PBEsol predicts that tetragonal HfZrN2O [I4mm, no. 107] (+0.5% uniaxial strain along [110]) has a strain energy of 0.316 meV atom⁻¹ and an axial stress under uniaxial loading (tensile positive) of 1.146 GPa.
r2SCAN gives thortveitite-type scandium disilicate (+1% uniaxial strain along [001], other dimensions held) a lowest optical phonon frequency at Γ (imaginary shown as negative) of 140.6 cm^-1, an average high-frequency dielectric constant of 3.335 and a static refractive index n(0) averaged over directions of 1.826. In experiments on unstrained Sc2Si2O7 (C2/m), the refractive index is 1.754 (at 589 nm, least principal value).
PBEsol gives cubic barium aluminum tantalate (Ba2AlTaO6) [Fm-3m, no. 225] (+1% uniaxial strain along [001]) a strain energy of 0.669 meV atom⁻¹ and an axial stress under uniaxial loading (tensile positive) of 1.851 GPa.
HSE06 predicts that GeSi3 [R-3m] has a calculated direct gap Eg,dir of 1.796 eV.
PBEsol gives tetragonal MgScNO [P4/mmm, no. 123] (at 2.5 GPa) an average volume per atom of 10.3 Å³ per atom.
SCAN+rVV10 predicts that rhombohedral Pb3GeSi6 [R3m, no. 160] (on the lattice of Sn3GeSi6) has an average DOS within approximately ±0.2 eV of the Fermi level of 0.119 states/eV per atom.
HISS gives orthorhombic TiNb2 [Cmcm, no. 63] an average DOS within approximately ±0.2 eV of the Fermi level of 0.945 states/eV per atom.
vdW-DF-C09 predicts that hexagonal AuCd5 [P-62m, no. 189] has a bulk modulus B0 of 97 GPa.
r2SCAN predicts that Rh2FeSb [I4/mmm] has a ΔEf of -0.26 eV atom⁻¹.
CAM-B3LYP predicts that Sc2CuAgSn2S6 [Cm] (+1% uniaxial strain along [100]) has a calculated band gap Eg of 3.93 eV.
HSE06 gives tetragonal HfRh2Ni [P4/mmm, no. 123] a calculated band gap Eg of 0.00 eV.
HISS predicts that HfNiCuSi2 [I-4m2] has a lowest optical phonon frequency at Γ (imaginary shown as negative) of 139.7 cm^-1.
PBEsol gives orthorhombic Mo4N3 [Cmmm, no. 65] an average DOS within approximately ±0.2 eV of the Fermi level of 0.517 states/eV per atom, a VRH shear modulus G of 160.3 GPa, a Young's modulus (Voigt–Reuss–Hill average) of 417.9 GPa, a Hill-averaged Poisson ratio of 0.304, a polycrystalline longitudinal sound velocity of 7.755 km s⁻¹ and a transverse sound velocity vt of the polycrystalline aggregate of 4.117 km s⁻¹.
HSE06 gives tetragonal TaMo5Pt2 [P-4m2, no. 115] an average DOS within approximately ±0.2 eV of the Fermi level of 0.693 states/eV per atom.
SevenNet-l3i5 (machine-learned potential) predicts that Ba5SrS2Se4 [C2/m] (remark: without LO-TO splitting) has a maximum zone-center phonon frequency (no LO-TO splitting) of 175 cm^-1.
HSE06 gives tetragonal MgLa2Y [P4mm, no. 99] (remark: doubtful: it includes the strain energy of another functional's geometry) a ΔEf of -0.05 eV atom⁻¹.